Calculated properties

According to rev-vdW-DF2, Hf(CpH)(NH2)Cp adsorbed on Hf/N-terminated HfN(100) has a shortest Hf-N distance (adsorbate Hf, surface N) of 2.28 Å, a nearest-neighbour distance from adsorbate Hf to surface Hf of 3.24 Å, a shortest C-Hf distance (adsorbate C, surface Hf) of 2.40 Å, a shortest H-Hf distance (adsorbate H, surface Hf) of 2.25 Å, a shortest N-Hf distance (adsorbate N, surface Hf) of 2.23 Å and a longest Hf-C bond length in the adsorbate of 2.58 Å.